First-principles data

Task: estimate the transition-state theory on rev-vdW-DF2//r²SCAN+rVV10 result for the reaction Mo(PhEt)2 → C16H19Mo* + H* (by C-H scission; Mo(PhEt)2 = bis(ethylbenzene)molybdenum) at a full inhibitor layer of butylphosphonic acid (bound by BuPO3H2 → PC4H10O3* + ½ H2; 5.4 per nm²) on bare W(110) (1.48 nm² cell, gas at 10 Pa) (remark: not checked against measurements; from a constrained structure, not a true saddle; with estimated vibrations).
Answer: decadic logarithm of the rate coefficient in s⁻¹ for reaction out of the adsorbed state at 250 °C -56.4

Q: What does transition-state theory on rev-vdW-DF2//r²SCAN+rVV10 give for the reaction N-H* + Mo(PhEt)2 → N-Mo(PhEt)(PhEt·H)* (Mo(PhEt)2 = bis(ethylbenzene)molybdenum) on a-Si3N4 with an areal density of 4.3 per nm² for NH2 and 4.3 per nm² for NH (at a gas pressure of 10 Pa, in a 1.16 nm² simulation cell) (remark: this method missed its lab check on sticking probabilities; a lower path may exist; crowded by its periodic images; its edge-sharing tetrahedra may be unusually reactive; one patch of a glass that a learned potential made; the slab has a lower form; with estimated vibrations)?
A: The decadic logarithm of the rate coefficient in s⁻¹ for reaction out of the adsorbed state at 250 °C is -7.0.

Q: What does transition-state theory on rev-vdW-DF2//r²SCAN+rVV10 give for the reaction [C11H19O2]* + MoO2Cl2 → Cl* + [C11H19O2]MoO2Cl* at a full inhibitor layer of 2,2,6,6-tetramethyl-3,5-heptanedione (enol) (bound by Hthd + OH* → C11H19O2* + H2O; 1.8 per nm²), less one molecule per cell, on amorphous Al2O3 with 7.2×10¹⁴ OH/cm² (at a gas pressure of 10 Pa, in a 1.11 nm² simulation cell) (remark: not checked against measurements; one patch of a glass that a learned potential made; the slab has a lower form; with estimated vibrations)?
A: The decadic logarithm of the rate coefficient in s⁻¹ for reaction out of the adsorbed state at 400 °C is 2.5.

Task: estimate the transition-state theory on rev-vdW-DF2//r²SCAN+rVV10 result for the reaction Mo(cht)(CO)3 → C10H7MoO3* + H* (by C-H scission, on the surface's metal atoms; Mo(cht)(CO)3 = tricarbonyl(cycloheptatriene)molybdenum) at a full inhibitor layer of butanal (bound by butanal → C4H7O* + ½ H2; 5.6 per nm²) on clean TiN (100) facet (at a gas pressure of 10 Pa, in a 1.78 nm² simulation cell) (remark: not checked against measurements; a higher saddle may lie on the way; its electronic state is in doubt; with estimated vibrations).
Answer: decadic logarithm of the rate coefficient in s⁻¹ for reaction out of the adsorbed state at 250 °C -27.8

Task: estimate the transition-state theory on ωB97M-V//r²SCAN+rVV10 result for the reaction O-[C3H9Si]* + Hf(OtBu)4 → O-Hf(OtBu)3* + [C3H9Si]OtBu (Hf(OtBu)4 = tetrakis(tert-butoxo)hafnium) at a full inhibitor layer of (dimethylamino)trimethylsilane (bound by SiMe3(NMe2) + H* → SiC3H9* + C2H7N; 2.5 per nm²), less one molecule per cell, on amorphous HfO2 with 6.7×10¹⁴ OH/cm² (at a gas pressure of 10 Pa, in a 1.19 nm² simulation cell) (remark: not checked against measurements; an unconfirmed saddle; crowded by its periodic images; one patch of a glass that a learned potential made; with estimated vibrations).
Answer: decadic logarithm of the rate coefficient in s⁻¹ for reaction out of the adsorbed state at 250 °C -8.5

Task: estimate the transition-state theory on rev-vdW-DF2//r²SCAN+rVV10 result for the reaction [C5H6O2]H* + HfCpCl3 → [C5H6O2]Hf(C5H5)Cl2* + HCl (HfCpCl3 = trichloro(cyclopentadienyl)hafnium) at a full inhibitor layer of acetylacetone (enol) (bound by Hacac → C5H7O2* + ½ H2; 2.5 per nm²) on clean Ru(0001) (at a gas pressure of 10 Pa, in a 1.57 nm² simulation cell) (remark: not checked against measurements; from a constrained structure, not a true saddle; the products lie above the transition state; with estimated vibrations).
Answer: decadic logarithm of the rate coefficient in s⁻¹ for reaction out of the adsorbed state at 250 °C 7.5

Task: estimate the transition-state theory on rev-vdW-DF2//r²SCAN+rVV10 result for the reaction C3H9OSi* + H2 → C3H10OSi + H* at a full inhibitor layer of (dimethylamino)trimethylsilane (bound by SiMe3(NMe2) + H* → SiC3H9* + C2H7N; 2.7 per nm²) on amorphous WO3 slab with a surface OH density of 4.1 per nm², modeling the native oxide on tungsten (at a gas pressure of 10 Pa, in a 1.46 nm² simulation cell) (remark: r2SCAN+rVV10 missed its lab check on layers' densities and losses; one patch of a glass that a learned potential made; with estimated vibrations).
Answer: decadic logarithm of the rate coefficient in s⁻¹ for reaction out of the adsorbed state at 250 °C -11.9

Q: What does transition-state theory on ωB97M-V//r²SCAN+rVV10 give for the reaction O-[C10H23Si]* + Ru(EtCp)2 → O-Ru(EtCp)* + [C10H23Si]EtCp (Ru(EtCp)2 = bis(ethylcyclopentadienyl)ruthenium) at a full inhibitor layer of (dimethylamino)dimethyl(octyl)silane (bound by SiMe2(nOct)(NMe2) + H* → SiC10H23* + C2H7N; 0.7 per nm²) on methylated amorphous SiO2 as a model for SiOCH, with 2.8 Si–CH3 nm⁻² and 1.4 OH nm⁻² (at a gas pressure of 10 Pa, in a 1.45 nm² simulation cell) (remark: not checked against measurements; a higher saddle may lie on the way; from a constrained structure, not a true saddle; one patch of a glass that a learned potential made; the slab may have a lower form; with estimated vibrations)?
A: The decadic logarithm of the rate coefficient in s⁻¹ for reaction out of the adsorbed state at 250 °C is -22.2.

Task: estimate the transition-state theory on rev-vdW-DF2//r²SCAN+rVV10 result for the reaction O-[C4H12NSi]* + HfCl4 → O-HfCl3* + [C4H12NSi]Cl* at a full inhibitor layer of bis(dimethylamino)dimethylsilane (bound by SiMe2(NMe2)2 + H* → SiC4H12N* + C2H7N; 2.3 per nm²), less one molecule per cell, on hydroxylated monoclinic ZrO2(-111) facet bearing 4.5 bridging OH groups per square nanometer (at a gas pressure of 10 Pa, in a 1.33 nm² simulation cell) (remark: not checked against measurements; with estimated vibrations).
Answer: decadic logarithm of the rate coefficient in s⁻¹ for reaction out of the adsorbed state at 250 °C -10.2

Task: estimate the transition-state theory on rev-vdW-DF2//r²SCAN+rVV10 result for the reaction MoO2Cl* + H2 → MoHOCl(OH)* on non-crystalline Ta2O5 with 4.7 OH nm⁻², on which O-H* + MoO2Cl2 → O-MoO2Cl* + HCl has taken place (at a gas pressure of 10 Pa, in a 1.27 nm² simulation cell) (remark: not checked against measurements; one patch of a glass that a learned potential made; the adsorbed and transition states count from slightly different forms of the surface; the precursor's own reaction is doubtful; the reference surface relaxed to a lower form; the slab has a lower form; with estimated vibrations).
Answer: decadic logarithm of the rate coefficient in s⁻¹ for reaction out of the adsorbed state at 250 °C -4.1

Q: What does transition-state theory on optB88-vdW//r²SCAN+rVV10 give for the reaction Hf(OtBu)4 → Hf(OtBu)3* + OtBu* (Hf(OtBu)4 = tetrakis(tert-butoxo)hafnium) at a full inhibitor layer of ethanol (bound by EtOH → C2H5O* + ½ H2; 4.7 per nm²), less one molecule per cell, on bare Cu(111) (1.48 nm² cell, gas at 10 Pa) (remark: not checked against measurements; includes a rearrangement of the surface; the inhibitors move aside, over an unknown barrier; with estimated vibrations)?
A: The decadic logarithm of the rate coefficient in s⁻¹ for reaction out of the adsorbed state at 250 °C is -0.1.

Task: estimate the transition-state theory on rev-vdW-DF2//r²SCAN+rVV10 result for the reaction aniline → NHPh* + H* (by N-H scission, opening one of the surface's Si-Si bonds) on Si(100)-(2×1):Cl with one Cl per dimer atom (at a gas pressure of 10 Pa, in a 1.18 nm² simulation cell) (remark: this method missed its lab check on sticking probabilities; with estimated vibrations).
Answer: decadic logarithm of the rate coefficient in s⁻¹ for reaction out of the adsorbed state at 250 °C -2.4